{"compound": "bare GaN(0001)-2×2 surface with Ga adatoms", "system": "neutral Be atom on Ga's site, 1.05 nm² surface cell", "method": "RPBE//r2SCAN+rVV10", "remark": "r2SCAN+rVV10 missed its lab check; includes a rearrangement of the surface; the polar slab has an unscreened field", "segregation energy from the fifth atomic layer to the top atomic layer (a site that bears an adatom) (negative if favourable) [eV]": -0.86}
{"compound": "GaN(0001) 2×2 (N adatoms, H-covered)", "system": "neutral Zn atom on Ga's site, 1.05 nm² surface cell", "method": "r2SCAN+rVV10", "remark": "this method missed its lab check; includes a rearrangement of the surface; the polar slab has an unscreened field", "segregation energy from the fifth atomic layer to the top atomic layer (a site that bears an adatom) (negative if favourable) [eV]": -0.85}
{"compound": "GaN(0001) 2×2 (N adatoms, H-covered)", "system": "neutral B atom on Ga's site, 1.05 nm² surface cell", "method": "HSE06-D3(BJ)//r2SCAN+rVV10", "remark": "r2SCAN+rVV10 missed its lab check; includes a rearrangement of the surface; the dopant has lost some of that site's bonds", "segregation energy from the fifth atomic layer to the top atomic layer (a site that bears an adatom) (negative if favourable) [eV]": 0.02}
{"compound": "bare GaN(000-1)-2×2 surface with Ga adatoms", "system": "neutral C atom on N's site, 1.05 nm² surface cell", "method": "RPBE//r2SCAN+rVV10", "remark": "r2SCAN+rVV10 missed its lab check; the polar slab has an unscreened field", "segregation energy from the fifth atomic layer to the top atomic layer (a site that bears an adatom) (negative if favourable) [eV]": -0.60, "segregation energy from the fifth atomic layer to the top atomic layer (a threefold site) (negative if favourable) [eV]": -0.31, "segregation energy E_seg in the third atomic layer relative to the fifth (negative if favourable) [eV]": -0.31}